Relaxed structures from a DFT study of CH2CHCCH adsorbed on Si/Ti-terminated C54-TiSi2(131) (axes a < b < c)

They can include metastable forms and reference structures, such as a clean host or a free molecule. Learned potentials proposed many of the starting structures, and made any amorphous part.

A slab (C4H4Si48Ti24), relaxed in rev-vdW-DF2 with the first 36 atoms held:
80
Lattice="11.2998 0 0 -0.3276 9.7828 0 0 0 25" pbc="T T F"
Ti 2.534 0.134 6.02
Si -0.004 1.211 6
Si 8.731 2.317 6.04
Ti 6.192 3.394 6.02
Si 3.653 4.472 6
Si 1.088 5.578 6.04
Ti 9.849 6.655 6.02
Si 7.311 7.733 6
Si 4.746 8.839 6.04
Si 6.667 0.95 6.575
Si 4.103 2.057 6.615
Ti 1.564 3.134 6.596
Si 10.325 4.211 6.575
Si 7.76 5.317 6.615
Ti 5.221 6.395 6.596
Si 2.682 7.472 6.575
Si 0.117 8.578 6.615
Ti 8.879 9.656 6.596
Si 4.083 0.167 8.302
Si 1.518 1.274 8.342
Ti 10.279 2.351 8.322
Si 7.74 3.428 8.302
Si 5.175 4.535 8.342
Ti 2.636 5.612 8.322
Si 0.098 6.689 8.302
Si 8.832 7.796 8.342
Ti 6.294 8.873 8.322
Si 8.189 1.013 8.918
Ti 5.651 2.09 8.898
Si 3.112 3.168 8.878
Si 0.547 4.274 8.918
Ti 9.308 5.351 8.898
Si 6.769 6.428 8.878
Si 4.204 7.535 8.918
Ti 1.666 8.612 8.898
Si 10.427 9.69 8.878
Si 0.513 2.385 10.619
Si 4.186 5.639 10.611
Si 1.653 6.746 10.618
Si 7.816 8.924 10.59
Si 5.597 0.277 10.707
Ti 3.058 1.333 10.661
Si 9.246 3.526 10.697
Ti 6.703 4.581 10.664
Ti 10.354 7.836 10.692
Si 7.223 2.151 11.196
Ti 2.087 4.303 11.199
Si 10.899 5.396 11.162
Si 8.242 6.518 11.248
Ti 5.747 7.569 11.21
Si 3.264 8.672 11.176
Ti 9.743 1.035 11.296
Si 4.62 3.247 11.279
Si 0.638 9.767 11.297
Si 0.762 7.734 12.848
Ti 7.137 0.269 12.894
Si 2.003 2.475 12.935
Ti 10.775 3.586 12.903
Si 8.323 4.573 12.945
Si 5.636 5.718 12.948
Ti 3.155 6.786 12.87
Si 9.195 8.939 12.94
Si 4.662 1.295 13.008
Ti 9.893 6.586 13.374
Si -0.018 1.212 13.517
Si 8.65 2.189 13.517
Ti 6.192 3.272 13.464
Si 3.609 4.299 13.496
Si 7.233 7.569 13.5
Si 4.736 8.643 13.505
Ti 2.21 9.759 13.497
Si 1.165 5.31 13.578
C 10.648 8.344 14.283
C 0.149 9.549 14.622
H 10.397 7.707 15.184
H 2.264 1.758 15.613
C 1.191 9.495 15.59
C 2.482 0.704 15.795
H 1.366 8.514 16.053
H 3.313 0.5 16.469

A slab (C4H4Si48Ti24), relaxed in rev-vdW-DF2 with the first 36 atoms held:
80
Lattice="11.2998 0 0 -0.3276 9.7828 0 0 0 25" pbc="T T F"
Ti 2.534 0.134 6.02
Si -0.004 1.211 6
Si 8.731 2.317 6.04
Ti 6.192 3.394 6.02
Si 3.653 4.472 6
Si 1.088 5.578 6.04
Ti 9.849 6.655 6.02
Si 7.311 7.733 6
Si 4.746 8.839 6.04
Si 6.667 0.95 6.575
Si 4.103 2.057 6.615
Ti 1.564 3.134 6.596
Si 10.325 4.211 6.575
Si 7.76 5.317 6.615
Ti 5.221 6.395 6.596
Si 2.682 7.472 6.575
Si 0.117 8.578 6.615
Ti 8.879 9.656 6.596
Si 4.083 0.167 8.302
Si 1.518 1.274 8.342
Ti 10.279 2.351 8.322
Si 7.74 3.428 8.302
Si 5.175 4.535 8.342
Ti 2.636 5.612 8.322
Si 0.098 6.689 8.302
Si 8.832 7.796 8.342
Ti 6.294 8.873 8.322
Si 8.189 1.013 8.918
Ti 5.651 2.09 8.898
Si 3.112 3.168 8.878
Si 0.547 4.274 8.918
Ti 9.308 5.351 8.898
Si 6.769 6.428 8.878
Si 4.204 7.535 8.918
Ti 1.666 8.612 8.898
Si 10.427 9.69 8.878
Si 0.513 2.378 10.641
Si 9.32 3.456 10.604
Si 4.163 5.665 10.579
Si 7.825 8.915 10.62
Si 5.585 0.281 10.693
Ti 3.037 1.343 10.684
Ti 6.7 4.619 10.749
Si 1.599 6.784 10.7
Ti 10.369 7.845 10.684
Si 7.226 2.163 11.182
Ti 2.118 4.293 11.159
Si 10.875 5.375 11.159
Ti 5.732 7.582 11.188
Si 3.233 8.695 11.16
Si 0.937 0.005 11.297
Ti 9.72 1.001 11.26
Si 4.617 3.259 11.263
Si 8.274 6.544 11.312
Si 8.375 4.478 12.784
Ti 7.107 0.336 12.89
Ti 3.16 6.828 12.855
Si 0.709 7.822 12.936
Si 4.674 1.345 12.962
Si 1.964 2.506 12.976
Ti 10.78 3.591 12.987
Si 5.517 5.758 12.968
Si 9.291 8.909 13.078
Ti 2.535 0.034 13.446
Si 1.201 5.394 13.377
Si 11.26 1.028 13.508
Si 8.743 2.09 13.537
Ti 6.22 3.326 13.461
Si 3.595 4.325 13.496
Ti 9.943 6.352 13.497
Si 7.115 7.725 13.47
Si 4.676 8.727 13.489
C 7.995 5.393 14.439
C 6.712 6.126 14.495
H 10.227 3.668 15.027
C 10.278 4.784 15.175
C 9.012 5.444 15.399
H 6.241 6.266 15.48
H 11.06 5.011 15.907
H 8.896 6.096 16.277

A slab (C4H4Si48Ti24), relaxed in rev-vdW-DF2 with the first 36 atoms held:
80
Lattice="11.2998 0 0 -0.3276 9.7828 0 0 0 25" pbc="T T F"
Ti 2.534 0.134 6.02
Si -0.004 1.211 6
Si 8.731 2.317 6.04
Ti 6.192 3.394 6.02
Si 3.653 4.472 6
Si 1.088 5.578 6.04
Ti 9.849 6.655 6.02
Si 7.311 7.733 6
Si 4.746 8.839 6.04
Si 6.667 0.95 6.575
Si 4.103 2.057 6.615
Ti 1.564 3.134 6.596
Si 10.325 4.211 6.575
Si 7.76 5.317 6.615
Ti 5.221 6.395 6.596
Si 2.682 7.472 6.575
Si 0.117 8.578 6.615
Ti 8.879 9.656 6.596
Si 4.083 0.167 8.302
Si 1.518 1.274 8.342
Ti 10.279 2.351 8.322
Si 7.74 3.428 8.302
Si 5.175 4.535 8.342
Ti 2.636 5.612 8.322
Si 0.098 6.689 8.302
Si 8.832 7.796 8.342
Ti 6.294 8.873 8.322
Si 8.189 1.013 8.918
Ti 5.651 2.09 8.898
Si 3.112 3.168 8.878
Si 0.547 4.274 8.918
Ti 9.308 5.351 8.898
Si 6.769 6.428 8.878
Si 4.204 7.535 8.918
Ti 1.666 8.612 8.898
Si 10.427 9.69 8.878
Si 5.654 0.214 10.613
Si 0.504 2.4 10.587
Si 4.165 5.656 10.634
Si 7.844 8.903 10.616
Ti 3.047 1.317 10.69
Si 9.257 3.533 10.7
Ti 6.705 4.593 10.68
Si 1.601 6.797 10.705
Ti 10.358 7.846 10.669
Ti 9.741 1.042 11.195
Si 7.236 2.148 11.181
Si 10.883 5.417 11.191
Ti 5.754 7.552 11.208
Si 3.263 8.666 11.158
Si 0.613 9.774 11.235
Si 4.62 3.247 11.289
Ti 2.088 4.299 11.278
Si 8.267 6.521 11.283
Si 4.758 1.224 12.822
Ti 7.145 0.279 12.885
Si 1.892 2.405 12.913
Ti 10.807 3.539 12.892
Si 8.336 4.548 12.938
Ti 3.125 6.889 12.906
Si 0.682 7.851 12.946
Si 5.618 5.748 13.02
Si 9.298 8.991 12.952
Ti 2.592 0.077 13.376
Si 11.224 1.047 13.497
Si 8.766 2.125 13.473
Si 3.502 4.525 13.473
Si 1.017 5.476 13.548
Ti 9.848 6.537 13.455
Si 7.276 7.567 13.495
Ti 6.24 3.202 13.555
Si 4.833 8.591 13.559
C 3.413 1.868 14.275
C 4.016 3.169 14.62
H 3.269 1.202 15.175
C 5.087 3.347 15.549
H 5.816 1.306 15.752
C 6.019 2.37 15.889
H 5.296 4.382 15.852
H 6.849 2.617 16.552

A slab (C4H4Si48Ti24), relaxed in rev-vdW-DF2 with the first 36 atoms held:
80
Lattice="11.2998 0 0 -0.3276 9.7828 0 0 0 25" pbc="T T F"
Ti 2.534 0.134 6.02
Si -0.004 1.211 6
Si 8.731 2.317 6.04
Ti 6.192 3.394 6.02
Si 3.653 4.472 6
Si 1.088 5.578 6.04
Ti 9.849 6.655 6.02
Si 7.311 7.733 6
Si 4.746 8.839 6.04
Si 6.667 0.95 6.575
Si 4.103 2.057 6.615
Ti 1.564 3.134 6.596
Si 10.325 4.211 6.575
Si 7.76 5.317 6.615
Ti 5.221 6.395 6.596
Si 2.682 7.472 6.575
Si 0.117 8.578 6.615
Ti 8.879 9.656 6.596
Si 4.083 0.167 8.302
Si 1.518 1.274 8.342
Ti 10.279 2.351 8.322
Si 7.74 3.428 8.302
Si 5.175 4.535 8.342
Ti 2.636 5.612 8.322
Si 0.098 6.689 8.302
Si 8.832 7.796 8.342
Ti 6.294 8.873 8.322
Si 8.189 1.013 8.918
Ti 5.651 2.09 8.898
Si 3.112 3.168 8.878
Si 0.547 4.274 8.918
Ti 9.308 5.351 8.898
Si 6.769 6.428 8.878
Si 4.204 7.535 8.918
Ti 1.666 8.612 8.898
Si 10.427 9.69 8.878
Si 0.527 2.429 10.638
Ti 6.706 4.565 10.65
Ti 10.346 7.856 10.643
Si 7.824 8.919 10.618
Si 5.591 0.251 10.687
Ti 3.051 1.32 10.672
Si 9.261 3.513 10.672
Si 4.17 5.622 10.659
Si 1.614 6.763 10.66
Ti 9.731 1.054 11.186
Si 7.236 2.126 11.158
Si 4.638 3.211 11.22
Si 10.843 5.417 11.173
Ti 5.757 7.552 11.186
Si 3.232 8.665 11.196
Si 0.937 0.031 11.261
Si 8.241 6.529 11.271
Ti 2.06 4.339 11.461
Si 0.592 7.835 12.733
Ti 7.144 0.3 12.881
Ti 10.837 3.576 12.921
Si 8.348 4.538 12.889
Si 5.718 5.688 12.921
Ti 3.156 6.798 12.924
Si 4.64 1.267 12.995
Si 2.017 2.328 13.002
Si 9.315 9.018 12.972
Ti 6.247 3.223 13.403
Ti 9.792 6.551 13.415
Si 4.812 8.627 13.437
Si 11.181 1.075 13.502
Si 8.783 2.132 13.52
Si 7.279 7.602 13.468
Si 3.769 4.192 13.597
Ti 2.208 9.618 13.615
Si 0.898 5.631 13.763
C 3.452 5.507 14.865
C 2.264 6.293 14.918
H 4.284 5.775 15.534
C 2.385 7.618 15.479
H 0.403 8.525 15.52
C 1.478 8.694 15.604
H 3.371 7.789 15.934
H 1.76 9.484 16.312

A slab (C4H4Si48Ti24), relaxed in rev-vdW-DF2 with the first 36 atoms held:
80
Lattice="11.2998 0 0 -0.3276 9.7828 0 0 0 25" pbc="T T F"
Ti 2.534 0.134 6.02
Si -0.004 1.211 6
Si 8.731 2.317 6.04
Ti 6.192 3.394 6.02
Si 3.653 4.472 6
Si 1.088 5.578 6.04
Ti 9.849 6.655 6.02
Si 7.311 7.733 6
Si 4.746 8.839 6.04
Si 6.667 0.95 6.575
Si 4.103 2.057 6.615
Ti 1.564 3.134 6.596
Si 10.325 4.211 6.575
Si 7.76 5.317 6.615
Ti 5.221 6.395 6.596
Si 2.682 7.472 6.575
Si 0.117 8.578 6.615
Ti 8.879 9.656 6.596
Si 4.083 0.167 8.302
Si 1.518 1.274 8.342
Ti 10.279 2.351 8.322
Si 7.74 3.428 8.302
Si 5.175 4.535 8.342
Ti 2.636 5.612 8.322
Si 0.098 6.689 8.302
Si 8.832 7.796 8.342
Ti 6.294 8.873 8.322
Si 8.189 1.013 8.918
Ti 5.651 2.09 8.898
Si 3.112 3.168 8.878
Si 0.547 4.274 8.918
Ti 9.308 5.351 8.898
Si 6.769 6.428 8.878
Si 4.204 7.535 8.918
Ti 1.666 8.612 8.898
Si 10.427 9.69 8.878
Si 0.512 2.394 10.616
Si 4.201 5.614 10.599
Si 1.682 6.702 10.564
Si 7.793 8.915 10.565
Si 5.577 0.276 10.699
Ti 3.041 1.337 10.673
Si 9.251 3.547 10.719
Ti 6.715 4.594 10.687
Ti 10.352 7.861 10.724
Ti 9.716 1.056 11.162
Si 7.223 2.156 11.169
Ti 2.098 4.274 11.227
Si 10.893 5.421 11.23
Ti 5.737 7.563 11.224
Si 3.241 8.679 11.187
Si 0.95 0.012 11.345
Si 4.62 3.234 11.29
Si 8.264 6.532 11.321
Si 0.81 7.678 12.718
Ti 3.183 6.743 12.825
Ti 7.089 0.288 12.876
Ti 10.807 3.55 12.927
Si 9.107 9.031 12.9
Si 4.631 1.256 13.011
Si 2.053 2.419 13.023
Si 8.373 4.607 13.028
Si 5.654 5.709 12.972
Si 11.191 1.079 13.384
Si 8.698 2.151 13.475
Ti 6.218 3.257 13.452
Si 3.65 4.302 13.515
Ti 9.947 6.709 13.531
Si 7.218 7.596 13.543
Si 4.706 8.629 13.511
Ti 2.147 9.702 13.549
Si 1.19 5.304 13.575
C 10.326 9.197 14.418
C 0.142 8.249 14.457
C 1.234 8.389 15.382
H 9.872 9.447 15.39
H 1.911 7.53 15.479
H 1.257 0.652 16.031
C 1.616 9.588 15.969
H 2.494 9.623 16.614
